{"formula": "MnBr₂ (manganese bromide)", "sg": "P3̄m1", "xc": "DFT-HSE06", "formation enthalpy [eV/atom]": -1.33, "lab value": "formation enthalpy -384.9 kJ/mol (hexagonal, 298 K)"}
{"formula": "TlTaS₃ (thallium tantalum sulfide)", "sg": "Pnma", "xc": "OFR2", "formation enthalpy [eV/atom]": -0.88}
{"formula": "Ag₂WO₄ (silver tungsten oxide)", "sg": "Pnn2", "xc": "LAK", "formation enthalpy [eV/atom]": -1.58, "lab value": "Ag2WO4 (phase not stated): formation enthalpy -965.71 kJ/mol"}
{"formula": "NbSbO4", "sg": "Pna21", "xc": "r²SCANh", "formation enthalpy [eV/atom]": -2.30}
{"formula": "alpha-FeP₄", "xc": "DFT-r2SCAN", "formation enthalpy [eV/atom]": -0.34}
{"formula": "half-Heusler TiNiSb", "xc": "revPBE", "formation enthalpy [eV/atom]": -0.47}
{"formula": "stephanite (Ag₅SbS₄)", "xc": "r²SCAN+rVV10, corrected for spin-orbit coupling", "formation enthalpy [eV/atom]": -0.17}
{"formula": "BaAg₂SnS₄ (barium silver tin sulfide)", "sg": "I222", "xc": "MS2", "formation enthalpy [eV/atom]": -0.81}